With DFT-LDA, we obtain for Gd-doped wurtzite Al0.75Sc0.25N with Gd on 12.5% of cation sites (fully relaxed, one Al30Sc12Gd6N48 SQS, lowest unconstrained polarization switching pathway found for 48 f.u.) (remark: not checked against measurements) a switching barrier of 50.1 meV per formula unit. Calculations on polar orthorhombic (Pca21) Hf0.5Zr0.5O2 with Gd on 6.25% of the cation sites and compensating vacancies on 1.56% of the O sites ((111) film at +1% biaxial strain, one quasi-random Hf15Zr15Gd2O63 cell, uniform polarization reversal with oxygen crossing the cation planes, through Pbcm) with r2SCAN meta-GGA (remark: not checked against measurements) yield a switching barrier of 159.7 meV per formula unit, an energy of the reversed state relative to the start, with the dopants left in place of 1.0 meV per formula unit and a spontaneous polarization (half the charge switched along c) of 68.9 μC/cm².